First-principles data

1. Pd8PtMg3 (R-3m): HSE06 heat of formation -0.39 eV atom⁻¹
2. ordered Ga0.5Al0.5N (Cm): r2SCAN volume 10.9 Å³ per atom
3. ordered Ga0.4Al0.6P (Cm), uniaxial strain ε = +1.5% along [100]: r2SCAN0 calculated min. direct gap 3.596 eV, median ħω of optical transitions 6.434 eV
4. C4N5Se3 (P-1), biaxially strained by +2% in the (001) plane: r2SCAN+rVV10 calculated electronic band gap 0.00 eV
5. Ca6MoWO12 (R-3), +2% uniaxial strain along [11-20]: PET-OMAD-S (machine-learned potential) total energy per atom referenced to zero strain 2.359 meV per atom, tension-positive uniaxial stress 2.815 GPa
6. Ti3ZrHf4O4 (Cm), biaxially strained by -1.6% in the (010) plane: r2SCAN calculated electronic band gap 0.00 eV
7. FeRb2Se2 (Ibam): r2SCAN heat of formation -1.05 eV atom⁻¹
8. BaZnO2 (P3121), -1.6% biaxial strain in the (10-10) plane: optB88-vdW (remark: doubtful) hole effective mass (harmonic mean over directions) 2.708 mₑ